Ti2PBr (P-6m2), +2% biaxial strain in the (0001) plane
functional: PBE
D(E) averaged from about 0.2 eV below to about 0.2 eV above E_F: 0.819 states/eV per atom
mean Fermi velocity ⟨v_F⟩: 1.960 10⁵ m/s
E_strain: 6.770 meV atom⁻¹
average in-plane stress (σ_xx + σ_yy)/2 (tensile > 0): 3.039 GPa

AlN2P, two-dimensional crystal
functional: PBE+D4
IP: 5.94 eV

AsB2N (P-6m2, hexagonal)
functional: rev-vdW-DF2
computed lowest direct bandgap: 0.544 eV

Fe6PdSn4 (R-3m, rhombohedral)
functional: PBEsol
total magnetic moment per atom: 1.09 μB/atom

Li2NbO6Ta (R3, rhombohedral)
functional: HSE06
computed lowest direct bandgap: 4.932 eV

Bi2GeTe4, two-dimensional crystal, strained +1% along both in-plane axes
functional: MACE-MPA-0 (machine-learned potential)
remark: without LO-TO splitting
maximum zone-center phonon frequency (no LO-TO splitting): 185 cm^-1

AsBiGaIn (Pmm2, orthorhombic), biaxially strained by -1.2% in the (100) plane
functional: PET-MAD-S 1.6 (machine-learned potential)
average volume per atom: 29.7 A^3/atom

Al3Ga2In3N8 (P3m1, trigonal), +2.4% uniaxial deformation along [11-20]
functional: HSE06@PBE
computed lowest direct bandgap: 1.470 eV

Ba2InVO6 (P-3m1)
functional: r²SCAN
total magnetic moment per atom: 0.00 μB/atom

Fe3Ga2Mn3 (C2/m, monoclinic), biaxially strained by +2.4% in the (010) plane
functional: r²SCAN
total magnetic moment per atom: 1.60 μB/atom

LiSbS2 (R-3m)
functional: PET-OMat-S+D3(BJ) (machine-learned potential)
average volume per atom: 19.5 A^3/atom

B2Os2Th (Fddd, orthorhombic)
functional: SevenNet-l3i5 (machine-learned potential)
average volume per atom: 15.3 A^3/atom

Co4B3 (C2/c), +1% uniaxial strain along [100]
functional: PBEsol
D(E) averaged from about 0.4 eV below to about 0.4 eV above E_F: 0.934 states/eV per atom
spin polarisation in the vicinity of the Fermi level: -19.45 %
largest single-site spin moment (m_max): 0.256 μB
E_strain: 0.899 meV atom⁻¹
axial stress under uniaxial loading (tensile positive): 3.365 GPa

GePdSi (P31m, trigonal)
functional: PBEsol
D(E) averaged from about 0.2 eV below to about 0.2 eV above E_F: 0.382 states/eV per atom

CGeSi2 (I-42d, tetragonal), biaxially strained by +1% in the (001) plane
functional: PET-MAD-S 1.6+D3(BJ) (machine-learned potential)
frequency of the lowest Γ-point optical mode (negative values denote imaginary frequencies): 164.0 cm^-1

Al2O6PbSr (P4/mmm, tetragonal), under 4 GPa pressure
functional: PBEsol
relative volume change: -2.345 %